Computed values

TiNi₄Cu [F4̄3m] was studied in HISS, where its electronic density of states near the Fermi level (within about 0.4 eV) equals 0.394 states/eV per atom. The V_N⁰ defect (site 6 of 6) in Sc₃In₂AlN₆ [Pm] (48-atom supercell, elemental reference states) was studied in r2SCAN, where its E_f equals 2.37 eV. The Ru_Si⁰ defect (site 3 of 3) in Ru₃PtPd₂Si₃ [Pm] (calculated in a cell of 36 atoms) was studied in r2SCAN+SOC, where its electronic density of states near the Fermi level (within about 0.4 eV) equals 0.659 states/eV per atom. Within LDA, a (001)-oriented film of Sc₅Bi₄Se (roughly 15 angstroms thick, using the ordered phase's crystallographic axes, outermost bismuth atoms replaced by antimony) is found to have a calculated energy band gap of 0.00 eV. Within SevenNet-0 (machine-learned potential), Pd₂Co₂Ni₂Si₂Ge [Pm] is found to have a ΔH_f of -0.51 eV per atom. Within r2SCAN, the LaZnPO(100) surface [P4/nmm] (6.0 Å thick layer) is found to have an E_surf of 1.06 J/m². Within r2SCAN, the Ta₂Rh₃(010) surface [Fdd2] (13.1 Å thick layer) is found to have a mean nearest-neighbor separation of 2.546 Å, a vertical distance between the film's topmost and bottommost nuclei of 12.16 Å and a minimum distance between any two atoms of 2.420 Å. Within r2SCAN, the BaAuIn₃(100) surface [I4mm] (7.1 Å thick layer) is found to have a work function Φ of 3.59 eV. Within r2SCAN+SOC, the V_Pt⁰ defect (site 3 of 4) in Ti₂Pt₉In [P4/mmm] (calculated in a cell of 24 atoms) is found to have an electronic density of states near the Fermi level (within about 0.4 eV) of 0.436 states/eV per atom. A (110)-oriented film of Mg₈La (approximately 14 Å thick, {100} in cubic notation) was studied in WC, where its electronic density of states near the Fermi level (within about 0.2 eV) equals 0.593 states/eV per atom. Within r2SCAN, a neutral Hf vacancy in HfS2 [Fd-3m] (24-atom cell, S-rich) (remark: doubtful: the cell, or its vacuum, may be too small for this result) is found to have an E_f of 2.97 eV. Within SG4, the Pb_Sn defect in Ni₂AuSn [I4/mmm] (1 in every 8 substituted) is found to have an electronic density of states near the Fermi level (within about 0.4 eV) of 0.575 states/eV per atom. the Hf₂ZnSi(010) surface [P2₁/m] (9.2 Å thick layer) was studied in BEEF-vdW, where its electronic density of states near the Fermi level (within about 0.2 eV) equals 0.855 states/eV per atom. Within PBEsol, the LaN₂(010) surface [C2/c] (4.1 Å thick layer) is found to have an electronic density of states near the Fermi level (within about 0.2 eV) of 0.868 states/eV per atom. the Mg₅Pt₃(101) surface [I4/mcm] (11.7 Å thick layer) was studied in N12 (remark: doubtful: it includes the strain energy of another functional's geometry), where its E_surf equals 1.19 J/m². Ba₂CaGeTe₄ [P2/m] was studied in PBEsol, where its harmonic mean of the directional hole effective masses equals 0.417 m0. Cs6AgAuO2 [P-6m2] was studied in r2SCAN, where its electron band mass equals 0.59 m0. ZrGeO4 [P21/c] was studied in r2SCAN+rVV10 (remark: doubtful: it includes the strain energy of another functional's geometry), where its ΔH_f equals -2.78 eV per atom. The Ca_Mg⁰ defect (14-fold site) in CaMg₈Al₄ [C2/m] (26-atom supercell, elemental reference states) was studied in HSE06 (remark: doubtful: it includes the strain energy of another functional's geometry), where its E_f equals 0.09 eV. the La₂AgSn₂(100) surface [P4/mbm] (15.2 Å thick layer) was studied in r2SCAN+SOC, where its work function Φ equals 2.77 eV. Nb₂Sn₃Pb [Fdd2] was studied in PBEsol, where its compression modulus equals 104 GPa. The Fe_Cr defect (site 2 of 2) in RbCrCl₃ [C2/c] (1 in every 8 substituted) was studied in PBEsol (remark: not the ground state), where its substitutional energy equals 0.50 eV. LaZr₂CrN₄ [P2₁/m] was studied in vdW-DF-cx, where its electronic density of states near the Fermi level (within about 0.4 eV) equals 0.472 states/eV per atom. The Ag_Pd defect (13-fold site) in Pd₂Bi [P6̄2m] (1 in every 18 substituted) was studied in HSE06, where its electronic density of states near the Fermi level (within about 0.4 eV) equals 0.409 states/eV per atom. TaW₃Se₆Te₂ [Pmm2] was studied in r2SCAN+D3(BJ), where its ΔH_f equals -0.54 eV per atom. Within MEAM (force field), MnFe4Ni [Amm2] (remark: without LO-TO splitting) is found to have a highest optical phonon frequency at Γ of 286 1/cm. CaPtPb₂O₆ [Cmmm] was studied in r2SCAN+SOC, where its electronic density of states near the Fermi level (within about 0.4 eV) equals 0.230 states/eV per atom. Ga substituting for Ge in YCu6Ge2 [P4/mmm] (1 in 8) was studied in r2SCAN, where its a-axis lattice constant equals 4.037 Å, its lattice parameter c equals 7.975 Å, its avg. dopant–NN distance (5 neighbors) equals 2.410 Å and its relative variation of the volume per atom equals 0.054 %. Within PBEsol, the Zn_La⁰ defect (site 1 of 2) in LaZnAl [Imm2] (24-atom supercell, elemental reference states) is found to have an E_f of 1.95 eV. The Cr_Ti defect in TiS (titanium monosulfide) [P6₃/mmc] (1 in every 18 substituted) was studied in r2SCAN (remark: doubtful: the cells may be in different spin or electronic states, so their differences needn't come from the stated change), where its substitutional energy equals 1.59 eV. Within rev-vdW-DF2, the V_Pd⁰ defect (9-fold site) in SrPd₂Bi₂ [P1̄] (calculated in a cell of 30 atoms) is found to have an electronic density of states near the Fermi level (within about 0.4 eV) of 0.500 states/eV per atom. The Hf_Zr defect (8-fold site) in Zr₅GaSn₃ [P6₃/mcm] (1 in every 20 substituted) was studied in HSE06, where its electronic density of states near the Fermi level (within about 0.4 eV) equals 0.499 states/eV per atom.